{"formula": "Ti₄N₂PSb", "sg": "P6̄m2", "case": "neutral Sb vacancy (V(Sb)), 32-site supercell, all Δμ = 0 relative to the elemental phases", "xc": "TM", "remark": "doubtful: it includes the strain energy of another functional's geometry", "energy of formation [eV]": 1.66}
{"formula": "Sn₄GeSi₇", "sg": "Cm", "case": "neutral Si vacancy (V(Si)) (site 2 of 7), 36-site supercell, all Δμ = 0 relative to the elemental phases", "xc": "MS-B86bl", "remark": "doubtful: it includes the strain energy of another functional's geometry", "energy of formation [eV]": 1.30}
{"formula": "VAu₄", "sg": "Fmmm", "case": "neutral interstitial H atom (Hᵢ), in the vanadium-rich limit, using a cell of 30 atoms", "xc": "r2SCAN+D3(BJ)-ATM", "remark": "doubtful: it includes the strain energy of another functional's geometry", "energy of formation [eV]": 0.85}
{"formula": "Ti8PdSi2Sb4", "sg": "C2", "case": "neutral Pd-on-Si antisite, 30-atom cell, from the pure elements", "xc": "hybrid DFT (HSE06)", "remark": "doubtful: it includes the strain energy of another functional's geometry", "energy of formation [eV]": 1.26}